DFT results

r2SCAN+U gives NiPtO3 (space group No. 14) a maximum local moment m_max of 1.66 Bohr magnetons, a μ_0M_s of 0.00 T and an energy change from FM to the most stable non-FM ordering of -1 meV per magnetic atom.

r2SCAN+U gives Fe7CrMo12O48 (space group R3) (remark: the magnetic order is undecided) a maximum local moment m_max of 4.04 Bohr magnetons, a μ_0M_s of 0.12 T and an energy change from FM to the most stable non-FM ordering of -8 meV per magnetic atom.